First-principles data

1. NaOsH2Cl8 (C2/m): hybrid DFT (HSE06) calculated Eg (direct) 2.06 eV
2. KLaSe2 (R-3m, rhombohedral): hybrid DFT (HSE06) calculated Eg (direct) 3.41 eV, calculated electronic band gap Eg with SOC included 2.85 eV, calculated direct band gap with SOC 3.28 eV
3. LuNbO4 (P2/c, monoclinic): GW (G0W0@r²SCAN) calculated Eg (direct) 5.66 eV, VBM quasiparticle weight Z 0.77, quasiparticle renormalization factor Z at the CBM 0.80, calculated electronic band gap Eg with SOC included 5.38 eV, calculated direct band gap with SOC 5.63 eV
4. BaMgTaN3 (Cmcm, orthorhombic): GW (G0W0@r²SCAN) calculated Eg (direct) 3.01 eV, VBM quasiparticle weight Z 0.76, quasiparticle renormalization factor Z at the CBM 0.80, calculated electronic band gap Eg with SOC included 2.79 eV, calculated direct band gap with SOC 2.98 eV